DFT results

1. Hf2W (Fmmm): MACE-MPA-0 (machine-learned potential) lowest optical phonon at the zone centre (negative if imaginary) 40.98 cm⁻¹
2. La<sub>2</sub>FeAlO<sub>6</sub> (P4/mmm): r2SCAN+rVV10 (remark: doubtful) largest spin moment on one atom 2.185 μB
3. WTiS<sub>3</sub>Se (P3m1): rev-vdW-DF2 volume 18.9 Å³ per atom
4. Sc<sub>3</sub>Hf<sub>2</sub>N<sub>3</sub>O<sub>4</sub> (Immm), at the lattice parameters of Sc<sub>3</sub>Ti<sub>2</sub>N<sub>3</sub>O<sub>4</sub>: PBEsol mean distance to the nearest neighbour 1.956 Å, mean distance from the Hf site to its 6 nearest neighbours 1.983 Å
5. Zr<sub>3</sub>Al<sub>3</sub>C<sub>5</sub> (P6<sub>3</sub>/mmc), +2% equibiaxial strain in (0001): LDA calculated band gap 0.00 eV [experiment: unstrained Zr3Al3C5 (P63/mmc): band gap = 0 eV (metallic, no gap)]
6. ordered SnS<sub>0.6</sub>Se<sub>1.4</sub> (Cm): PET-OMat-S+D3(BJ) (machine-learned potential) lowest optical phonon at the zone centre (negative if imaginary) 35.70 cm⁻¹
7. Ga4Al2N3P3 (Cm), -1.5% biaxial strain in the (100) plane: PBEsol density of states within about 0.4 eV of the Fermi level 0.030 states/eV per atom, energy relative to the unstrained cell 4.413 meV/atom, mean in-plane stress, positive in tension -3.071 GPa
8. SnGe2Te3 (P1), P1 order with 50% unlike pairs: optB88-vdW formation energy -0.20 eV per atom
9. Cd6PAs3 (R-3m): PET-OMAD-S (machine-learned potential) (remark: without LO-TO splitting) highest zone-center phonon frequency 231 cm⁻¹
10. In4TeSe2S (P3m1): HSE06@PBE calculated smallest direct gap 0.748 eV
11. Nb2GeAs (P63/mmc): PBEsol formation energy -0.41 eV per atom
12. Ti<sub>2</sub>VWMn<sub>4</sub> (R-3m): PBEsol lattice constant a 4.126 Å, lattice constant c 20.19 Å, density 9.209 g/cm³, mean distance to the nearest neighbour 2.493 Å